Calculated properties

r²SCAN+rVV10 predicts that P63/mmc LaSeF(0001) on R-3m Bi2GeTe4(0001) has a work of separation of 0.27 J/m^2, a shortest distance across the interface of 3.38 Å and a dipole-induced potential shift at the interface of 0.24 eV.
r²SCAN+rVV10 predicts that cubic YH$_{2}$(110) on an anti-K2NiF4-type Ca$_{4}$Bi$_{2}$O(001) substrate (remark: this method failed a lab check: work of separation) has a work of separation of 0.80 J/m^2.
r²SCAN+rVV10 gives face-centered cubic Rh(100) on a tetragonal TiAl$_{3}$(001) substrate a work of separation of 6.48 J/m^2, a shortest distance across the interface of 2.45 Å and a contact potential difference of 0.94 eV.
r²SCAN+rVV10 predicts that cubic CdS(111)A on a rhombohedral Sb$_{2}$Te$_{3}$(0001) substrate has a work of separation of 0.37 J/m^2, a shortest distance across the interface of 3.14 Å and a dipole-induced potential shift at the interface of 0.50 eV.
r²SCAN+rVV10 predicts that Mo(110) on top of Ti-ended Ti$_{2}$GaC(0001) (211 MAX structure) has a work of separation of 4.97 J/m^2, a W$_{ad}$ (capped at 2γ_metal) of 4.97 J/m^2, a contact angle of 62 ° and an interfacial distance of 2.43 Å.
r²SCAN+rVV10 gives monoclinic Lu$_{2}$WO$_{6}$(001) on a trigonal Te(10$\bar{1}$0) substrate a work of separation of 0.40 J/m^2, a shortest distance across the interface of 2.79 Å and a dipole-induced potential shift at the interface of 0.34 eV.
r²SCAN+rVV10 predicts that tetragonal AlGaAs$_{2}$(100) [zincblende (110)] on a trigonal HfS$_{2}$(0001) substrate has a work of separation of 0.22 J/m^2, a shortest distance across the interface of 3.26 Å and a dipole-induced potential shift at the interface of -0.19 eV.
r²SCAN+rVV10 gives Pd(111) on top of GaN(11$\bar{2}$0) (wurtzite structure) (remark: this method failed its lab check) a work of separation of 2.24 J/m^2, a W$_{ad}$ (capped at 2γ_metal) of 2.24 J/m^2 and a contact angle of 79 °.
r²SCAN+rVV10 gives tetragonal AlInP$_{2}$(112) [zincblende (110)] on a tetragonal InGaAs$_{2}$(112) [zincblende (110)] substrate a work of separation of 1.71 J/m^2, a minimum film–substrate interatomic distance of 2.39 Å and a dipole-induced energy shift at the interface of 0.07 eV.
r²SCAN+rVV10 gives rhombohedral KHoS$_{2}$(0001) on an orthorhombic BaCl$_{2}$(001) substrate a work of separation of 0.54 J/m^2, a shortest distance across the interface of 2.84 Å and a dipole-induced potential shift at the interface of -1.96 eV.
r²SCAN+rVV10 predicts that tetragonal GeO$_{2}$(100) on a cubic CdTe(110) substrate has a work of separation of 0.33 J/m^2, a shortest distance across the interface of 2.47 Å and a dipole-induced potential shift at the interface of 0.53 eV.
r²SCAN+rVV10 gives GaSe(0001) (P6$_{3}$/mmc) on an orthorhombic AlGaN$_{2}$(110) [wurtzite (10-10)] substrate a work of separation of 0.38 J/m^2, a shortest distance across the interface of 3.27 Å and a dipole-induced potential shift at the interface of -0.31 eV.